r2SCAN+rVV10//rev-vdW-DF2 run on CHCHC(CHC)CHC(a) → CCHCCHC(a) + C₂H₂(a) on the nickel (111) surface (remark: the same calculation in rev-vdW-DF2 missed its lab check) finished: intrinsic activation energy of the surface step, from the adsorbed reactant = 0.99 eV
LAK on r2SCAN geometries run on low-density amorphous InGaZnO₄ (5.24 g/cm³), Ga atom (bonded to 4 O; 3.33 Å from the defect) at an O vacancy holding one H (charge +1; as H on metal; the missing O was bonded to 1 In, 1 Ga and 1 Zn; nearest metals Zn at 1.8 Å, In at 2.0 Å, Ga at 2.8 Å, Zn at 3.0 Å and Zn at 3.3 Å) (remark: such values missed their lab check; a learned potential made the glass; the structure isn't a minimum in HSE06) finished: nuclear quadrupole coupling constant C_Q of ⁷¹Ga = 13.5 MHz
RPBE//rev-vdW-DF2 run on RuH(PF₂)₂(PF₃)₂/Ru(0001) adsorption system (remark: the same calculation in rev-vdW-DF2 missed its lab check; a bond is so stretched that an adsorbate may be little more than its pieces; some starts fell apart, so it may be short-lived) finished: E_form using solid Ru and HF, PH₃ and H₂ gases as references = -7.26 eV
r2SCAN ΔSCF on r2SCAN+rVV10 geometries run on hydroxylated w-ZnO(0001) with a bridging OH coverage of 5.6 nm⁻², surface Zn atom (bonded to 3 O, and to F of the adsorbate; 1.2 Å below the adsorbate-free surface's top heavy atom) beside reacted HF (split into F (on Zn) and H (on O)), θ = 0.92 nm⁻² (remark: its lab check passed, but had no case like this; the slab has an unscreened polarization field; the slab's own field lowers the top's lines by roughly 0.2 eV against the substrate's; its calibration, in a metal, may not carry over; other products may be lower) finished: Zn 2p3/2 BE (vs. E_vac of the adsorbate-free surface, one-point calibration to experiment) = 1024.27 eV
ωB97M-V//ωB97X-D3(BJ) run on gas-phase dissociation SiMe2(SiH3)⁻ → SiMe2⁻ + SiH3 (remark: not checked against measurements) finished: dissociation energy at 0 K = 3.26 eV
DFT (r2SCAN) run on interstitial hydrogen close to the interface of SiO₂ with the (1-100) face of 4H-SiC, 2.0 Å into the 4H-SiC from interface 1, bonded to 1 C + 1 Si at charge +1, bonded to 1 C at charge -1 (remark: one site in one model; the same calculation in HSE06 missed its lab check) finished: thermodynamic transition level ε(+1/-1) relative to the 4H-SiC valence band maximum = 1.30 eV
DFT (r2SCAN) run on In-Ga-O in the amorphous phase (In:Ga at. ratio 3:1), O atom (bonded to 4 In; 3.64 Å from the defect) at an O vacancy holding two H (charge +2; as one H on metal and a hydroxyl; the missing O was bonded to 1 In and 2 Ga; nearest metals Ga at 1.7 Å, Ga at 2.2 Å, In at 2.4 Å, In at 3.2 Å and Ga at 3.4 Å) (remark: such values missed their lab check; a learned potential made the glass; includes a lasting rearrangement of the glass) finished: ¹⁷O quadrupole coupling C_Q (eQV_zz/h) = 3.16 MHz, η (EFG) = 0.35
PBE0-D3(BJ) run on gaseous Si(NMe2)2 finished: μ = 2.01 D, energy of the highest occupied molecular orbital = -5.84 eV, computed HOMO–LUMO gap = 5.12 eV, zero-point vibrational correction = 435.8 kJ mol⁻¹, standard molar entropy at 298 K = 393 J/(mol K), strongest IR band position (harmonic) = 2995 cm-1
a collision-limit estimate on r2SCAN-D4//PBE0-D3(BJ) run on gas-phase reaction Zn(acac)2(NH2Me) → Zn(acac)2 + MeNH2, acac: acetylacetonato (remark: not checked against measurements) finished: log10 k_∞ (s⁻¹), upper bound, 200 °C = 12.0, log10 k_∞ (s⁻¹), upper bound, 300 °C = 12.9
ωB97X-D3(BJ) run on gaseous BMe(NH2)⁻, singlet, anion of: amido(methyl)boron (remark: more diffuse functions might bind the anion more) finished: d(B–C) = 1.611 Å, d(B–N) = 1.424 Å, ∠C–B–N = 111 deg
ωB97M-V/SMD//B3LYP-D4 run on transition state in the aqueous cleavage of the Si-O bond of Si(CH3)(OH)2-OSiH3 (a cluster model of a low-k organosilicate) by water (helped by HF), 3 further explicit waters, etchant at 1 mol/L, direct path with no adduct; at this point: Si-O forms, Si-O breaks and 5 H transfers finished: Wiberg bond index of the Si–O bond to the leaving group = 0.43, q_IAO(central Si) = 1.77 e, leaving-oxygen IAO charge = -0.95 e, Wiberg bond order (WBO) of the forming silicon–oxygen bond = 0.49
r2SCAN on HSE06 geometries run on zinc-blende Si₀.₅Ge₀.₅, interstitial Fe atom (Feᵢ), an ordered alloy, charge +1, spin 3/2, about C3v symmetry, nucleus: Fe with 4 Si at 2.45 to 2.50 Å and 6 Ge at 2.77 to 2.85 Å, part of the defect and with the most spin finished: spin-up minus spin-down electron count in the atom's Voronoi cell = 2.638 electrons
transition-state theory on ωB97M-V//PBE0-D3(BJ) run on the gas-phase reaction AlH3(NEtMe2) + H2O → AlH2(OH)(NEtMe2) + H2 (remark: not checked against measurements; the barrier from the reactants' complex may be much higher) finished: log10 of the rate per molecule in s⁻¹ at a co-reactant partial pressure of 100 Pa and 200 °C = -1.7, log10 of the rate per molecule in s⁻¹ at a co-reactant partial pressure of 100 Pa and 300 °C = -1.0, log10 of the rate per molecule in s⁻¹ at a co-reactant partial pressure of 100 Pa and 400 °C = -0.5
HSE06 on r2SCAN geometries run on In-Ga-Zn oxide (amorphous, 2:1:1 metal atomic ratio), O atom (bonded to 2 In and 1 Zn; 1.97 Å from the defect) at interstitial H (charge -1; as a hydroxyl; nearest metals Ga at 2.4 Å, In at 2.7 Å, In at 2.9 Å, Zn at 2.9 Å and In at 3.1 Å) (remark: such values missed their lab check; a learned potential made the glass; the structure isn't a minimum in HSE06; it may ionize in a larger cell; metals trap two of the electrons, and in HSE06 such forms are almost never as stable as charge +1; includes a lasting rearrangement of the glass) finished: ¹⁷O quadrupole coupling C_Q (eQV_zz/h) = 4.92 MHz
RPBE run on W-terminated WC-type WC(0001) / fcc Ir(111) junction, bottom layer named first, 12:13 surface-cell coincidence, residual strain ≤ 1.5%, close-packed rows at 16° to those of the preceding crystal (remark: the same calculation in r2SCAN missed its lab check; an idealized interface) finished: adhesion energy of iridium on WC = 5.08 J/m^2
LAK on r2SCAN geometries run on amorphous In-Zn oxide (In:Zn = 1:1), In atom (neighbours O at 2.15, 2.19, 2.21, 2.22, 2.36 and 2.40 Å; nearest metal In at 3.22 Å; 3.24 Å from the defect) at interstitial H (charge 0; as H on metal; nearest metals Zn at 1.7 Å, Zn at 1.9 Å, Zn at 2.5 Å, Zn at 3.1 Å and Zn at 3.1 Å) (remark: a learned potential made the glass; the structure isn't a minimum in HSE06; the isotropic part lacks core polarization; this form is never the stable one in HSE06) finished: isotropic part of the ¹¹⁵In hyperfine tensor = -26.7 MHz, smallest-magnitude eigenvalue of the In-115 hyperfine matrix = -25.9 MHz, principal ¹¹⁵In hyperfine coupling constant of intermediate magnitude = -26.6 MHz, principal value of A(¹¹⁵In) with the largest magnitude = -27.6 MHz